Simulation summary

1. RbHgBiBrCl5 (space group P1): HSE06 calculated energy band gap 3.99 eV
2. Ir4P4Te3S (space group R3), (0001)-plane biaxial strain: -3%: BLYP calculated energy band gap 0.88 eV
3. Hf4SSe7 (space group P3m1): r²SCAN conduction-band effective mass 0.50 m0
4. SnMgLi2S4 (space group P2/m), keeping the Li2MgSnSe4 lattice: r²SCAN average nearest-neighbor distance 2.664 Å, average nearest-neighbor distance at the 6-coordinate S site 2.764 Å
5. Bi4Te3S3 (space group Pmn21): rVV10 (remark: without LO-TO splitting) highest optical phonon frequency at Γ 251 1/cm
6. BiAuKCs (space group Ama2): CAM-B3LYP calculated energy band gap 3.57 eV
7. Ru2MnAs (space group Fm-3m): SevenNet-0 (machine-learned potential) lowest zone-centre optic mode frequency (negative when imaginary) -63.07 1/cm
8. Bi2BaO4 (space group C2/m): HISS calculated min. direct gap 3.094 eV